Calculations on Pd2LaCaAs2 (space group P-3m1) with GGA-PBEsol yield a lowest optical phonon at the zone centre (negative if imaginary) of 56.14 cm⁻¹, a resistivity from phonons at 300 K (in the basal plane) of 14.89 μΩ cm, a resistivity from phonons at 300 K (along c) of 378.9 μΩ cm, an electron-phonon coupling constant λ of 0.249 and an electrons' mean free path at 300 K of 12.57 nm.
Calculations on Mg4KAs3 (space group R-3m) (lattice fixed to that of KMg4Sb3) with r²SCAN yield a lowest optical phonon at the zone centre (negative if imaginary) of 48.64 cm⁻¹.